{"formula": "monoclinic Ge2TeS2", "sg": "Cc", "xc": "HSE", "calculated widest band gap in the vicinity of the Fermi level [eV]": 2.123, "calculated energy gap between occupied and unoccupied states [eV]": 2.123}
{"formula": "tetragonal Hf2NbPd9", "sg": "P4/mmm", "case": "neutral Nb on the Pd site (site 2 of 4), 24-atom host supercell, chemical potentials taken from the elemental phases", "xc": "GGA-PBEsol", "energy of formation [eV]": 1.94}
{"formula": "orthorhombic Y2Pt3CuGa4", "sg": "C222", "case": "Lu replacing Y, 1 of 6 replaced", "xc": "HSE", "substitutional energy [eV]": 0.26}
{"formula": "monoclinic CuAlSeTe", "sg": "Cc", "xc": "GGA-PBEsol", "average electron effective mass [mₑ]": 0.10}
{"formula": "monoclinic SrAu2Sn2", "sg": "P21/m", "case": "(0 1 0) surface, 9.2-Å-thick slab", "xc": "GGA-PBEsol", "density of states within about 0.2 eV of the Fermi energy [states/eV per atom]": 0.493}
{"formula": "half-Heusler ScNiSb", "sg": "F-43m", "case": "(110) surface, 10.7 Å film", "xc": "HSE", "IP [eV]": 3.97}
{"formula": "FeRu3Co2Ni2", "sg": "Fmm2", "xc": "GGA-PBEsol", "net spin moment [Bohr magnetons per atom]": 0.55}
{"formula": "triclinic SrV4O10", "sg": "P-1", "case": "Pd replacing vanadium (site 2 of 4), 1 of 8 replaced", "xc": "HSE", "calculated energy gap between occupied and unoccupied states [eV]": 1.767, "net spin magnetisation per cell [Bohr magnetons]": 3, "maximum site-projected spin moment [Bohr magnetons]": 0.761}
{"formula": "rhombohedral RhCo2NiAl4", "sg": "R-3m", "xc": "HSE03", "density of states within about 0.4 eV of the Fermi energy [states/eV per atom]": 0.230, "spin polarisation in the vicinity of the Fermi level [%]": -0.84, "maximum site-projected spin moment [Bohr magnetons]": 1.423}
{"formula": "ZrCuSn", "sg": "P63mc", "case": "(11-20) surface, 8.8 Å film", "xc": "HSE", "remark": "doubtful: it includes the strain energy of another functional's geometry", "surface formation energy [J m⁻²]": 1.52}
{"formula": "VPt3S2Se6", "case": "Rh replacing Pt (site 3 of 3) in a sheet, x_Rh = 16.7%", "xc": "HSE", "thickness between the outermost atoms [Å]": 3.131, "avg. dopant–NN distance (6 neighbors) [Å]": 2.453, "relative variation of the area per atom [%]": -0.853}
{"formula": "rhombohedral Fe3B7O13Cl", "sg": "R3c", "xc": "r2SCAN-L", "maximum site-projected spin moment [Bohr magnetons]": 3.604}